4H-SiC(000-1) with all other sites capped by H, reaction SiH4(g) → SiH3* + H* (dissociative adsorption) at two neighbouring top atoms (bare C and bare C), A = 0.98 nm² per surface cell
functional: r²SCAN+rVV10
length of the new Si-C bond in the product: 1.86 Å
length of the new H-C bond in the product: 1.10 Å